First-principles data

formula	space group	system	functional	remark	result
PbTl2HgBr4	C2/m	-0.5% biaxial strain in the (100) plane	GLLB-SC	-	hole mass (harmonic mean over directions) 0.583 m_e
SeO2	Pmc21	+1% biaxial strain in the (010) plane	r²SCAN+D3(BJ)	-	hole mass (harmonic mean over directions) 2.302 m_e; median energy of the optical transitions 7.221 eV; energy relative to the unstrained cell 0.474 meV/atom; mean in-plane stress, positive in tension 0.804 GPa
Ga2In3P4As	I-4m2	at 3 GPa	PBEsol	-	hole mass (harmonic mean over directions) 0.144 m_e
Li2CdGeSe3Te	Cm	-	r2SCAN	doubtful	hole mass (harmonic mean over directions) 0.897 m_e
W2ZnLa2Sr2O12	R-3m	-	r2SCAN	doubtful	hole mass (harmonic mean over directions) 1.425 m_e
C10H14O4Pt	P-1	at 2 GPa	r²SCAN+D3(BJ)	doubtful	hole mass (harmonic mean over directions) 1.672 m_e
minium (lead tetroxide)	-	-3.6% uniaxial strain along [110], other dimensions held	PBEsol	-	hole mass (harmonic mean over directions) 0.954 m_e; energy relative to the unstrained cell 6.611 meV/atom; uniaxial stress, positive in tension -2.959 GPa
C16H11BrO	P21/c	at 3 GPa	r²SCAN+D3(BJ)	doubtful: the cell isn't fully relaxed	hole mass (harmonic mean over directions) 2.694 m_e
C4H5N3O5	P-1	-3.6% biaxial strain in the (001) plane, other dimensions held	r²SCAN+D4	doubtful	hole mass (harmonic mean over directions) 3.782 m_e
C24H16S2	P21/c	at 0.5 GPa	LDA	-	hole mass (harmonic mean over directions) 2.330 m_e
Zn3Hg2SeTe4	R3m	-	r2SCAN	doubtful: the gap is so narrow that the bands may be inverted	hole mass (harmonic mean over directions) 0.086 m_e
SiCl2F3I	Cmce	at 1 GPa	rVV10	-	hole mass (harmonic mean over directions) 1.206 m_e
LaYO3	R-3	+1.5% biaxial strain in the (11-20) plane, other dimensions held	r2SCAN	doubtful	hole mass (harmonic mean over directions) 1.574 m_e
MgCd3S2Te2	Pmm2	+1.6% biaxial strain in the (100) plane	r2SCAN	doubtful	hole mass (harmonic mean over directions) 0.352 m_e
CdAg2SiSeTe3	Aem2	Cm order with 42% unlike pairs	r2SCAN	-	hole mass (harmonic mean over directions) 0.302 m_e; energy relative to the Cm order with 50% unlike pairs 1.037 meV/atom
C26H8Br2F14N2O4	P-1	at 1 GPa	mBEEF	doubtful	hole mass (harmonic mean over directions) 4.982 m_e
InCdCsCl6	P312	-	HSE06	doubtful	hole mass (harmonic mean over directions) 8.258 m_e
C12H12N2Te2	P-1	-	r²SCAN+D3(BJ)	doubtful: the cell isn't fully relaxed	hole mass (harmonic mean over directions) 1.272 m_e
hexagonal Ge2Bi2Te5	P-3m1	-1.6% biaxial strain in the (0001) plane	r²SCAN+rVV10	-	hole mass (harmonic mean over directions) 0.136 m_e; energy relative to the unstrained cell 4.285 meV/atom; mean in-plane stress, positive in tension -1.358 GPa
C5H4N2O3S2	P-1	at 2 GPa	r²SCAN+rVV10	-	hole mass (harmonic mean over directions) 1.557 m_e
BiScPb2O6	Fm-3m	-	r2SCAN	doubtful	hole mass (harmonic mean over directions) 1.566 m_e
Ta2BaSe2S4	Cm	at 2 GPa	rSCAN	-	hole mass (harmonic mean over directions) 0.478 m_e
SnHgZn2S4	I-42m	-3% biaxial strain in the (001) plane	TASK	-	hole mass (harmonic mean over directions) 1.826 m_e
cubic TaPb2ScO6	Fm-3m	at 12 GPa	MVS	-	hole mass (harmonic mean over directions) 0.431 m_e
AuRb2Br7	I4/mmm	-	PBEsol	-	hole mass (harmonic mean over directions) 0.331 m_e
ZrBi2CaO6	R3	-	r2SCAN	doubtful	hole mass (harmonic mean over directions) 3.006 m_e
ilmenite-type zinc metagermanate	R-3	+1.5% shear strain between [1-100] and [0001]	HSE06	doubtful	hole mass (harmonic mean over directions) 2.180 m_e
HgCd2Mg2Te5	Cm	+1% biaxial strain in the (001) plane	LDA	-	hole mass (harmonic mean over directions) 0.228 m_e
Zn2CdMgS4	R3m	-	LDA	-	hole mass (harmonic mean over directions) 0.496 m_e
BWO	Aea2	-	r2SCAN	doubtful	hole mass (harmonic mean over directions) 4.611 m_e
Ag6AsPS6	R3	at 0.5 GPa	r2SCAN	-	hole mass (harmonic mean over directions) 0.548 m_e
Mg2SeS	P-4m2	-3% uniaxial strain along [100]	PBEsol+D3(BJ)	doubtful	hole mass (harmonic mean over directions) 0.565 m_e